First-principles data

Compound, Space group, System, Theory, Remark, Result
half-Heusler ScPtSb, F-43m, Pt vacancy, r²SCAN with HSE06 band edges, further charges may be stable, transition level above valence band (0/-1) 0.69 eV; transition level below conduction band (0/-1) 0.25 eV
OsSbSe, P21/c, O-on-Se substitution, r²SCAN with HSE06 band edges, further charges may be stable, transition level above valence band (0/-2) 1.38 eV; transition level below conduction band (0/-2) 0.41 eV
4H-SiC, -, Be-O pair (Be_Si–O_C), HSE06 hybrid DFT, shallow levels aren't counted, only stable charge 0 e
Cu2CdGeSe2S2, C2, Cd vacancy, r²SCAN with HSE06 band edges, -, transition level above valence band (0/-1) 0.05 eV; transition level below conduction band (0/-1) 1.15 eV; transition level above valence band (-1/-2) 0.21 eV; transition level below conduction band (-1/-2) 0.99 eV
Na2BeSiO4, P21/c, "Al on Be's site, in the growth that favours it most", r²SCAN with HSE06 band edges, further charges may be stable, formation energy with Fermi level in mid gap -0.24 eV
(2 0 1) Mg2Te3O8 surface, C2/c, "Te (out of MgTe) termination above O, O, O, O, Mg (out of MgTe), Te, MgTe, O, O, O, O, O, O, O, O, MgTe and Te", r2SCAN meta-GGA, -, outer atoms move out from slab middle (Te) 0.01 Å
(0 0 1) BaRu2Ge2 surface, Fddd, BaGe2 termination above 2 Ru, r2SCAN meta-GGA, -, work function 2.75 eV
sphalerite-type CdTe, -, Ag-As pair (Ag_Cd–As_Te), HSE06 hybrid DFT, shallow levels aren't counted, highest stable charge 2 e; lowest stable charge -2 e
AlN, -, "Ni migration by the interstitial mechanism, wurtzite, charge +2, unpaired electrons: 2", r2SCAN meta-GGA, this method missed its lab check, migration barrier (within the (0 0 1) plane) 1.84 eV
MgSiO3 ilmenite, -, Si vacancy, r²SCAN with HSE06 band edges, further charges may be stable, transition level above valence band (-3/-4) 5.08 eV; transition level below conduction band (-3/-4) 3.06 eV
Sc5SiTe4, I4/m, "(100) surface, ending in half a plane of ScTe over ScSi and, on the other side, ending in half a plane of ScTe over Te", r2SCAN meta-GGA, -, mean surface energy 0.72 J/m²; mean tensile surface stress averaged over directions 1.0 N/m
Ho7PtI12, R-3, "(11-20) surface, ending in I over I", r²SCAN+rVV10, 4f levels left out, tensile surface stress averaged over directions 0.0 N/m